Calculated properties

| compound | symmetry | system | functional | result |
|---|---|---|---|---|
| hexagonal Mg₄BeB₇ | P6̄m2 | spin-orbit: if heavy | linear response in r2SCAN | electron-phonon coupling λ 0.81 |
| BF3 | Cmc21 | - | r2SCAN+rVV10 | magnetic moment 0.00 μB/atom |
| ZnBeVBO6 | C2 | - | r2SCAN meta-GGA | magnetic moment 0.00 μB/atom |
| γ-magnesium orthogermanate | - | temperature: 300 | r2SCAN meta-GGA | lattice thermal conductivity in its best direction at 300 K by the Boltzmann equation in r2SCAN 34.28 W/(m K); mean lattice thermal conductivity with one isotope of each element at 300 K by the Boltzmann equation in r2SCAN 35.86 W/(m K); share of the heat-carrying phonons' scattering that is by four-phonon collisions at 300 K by the Boltzmann equation in r2SCAN 2.5 %; free path beyond which half of the heat is carried at 300 K by the Boltzmann equation in r2SCAN 119.1 nm; lattice thermal conductivity along a at 300 K by the Boltzmann equation in r2SCAN 34.28 W/(m K); lattice thermal conductivity along b at 300 K by the Boltzmann equation in r2SCAN 34.28 W/(m K) |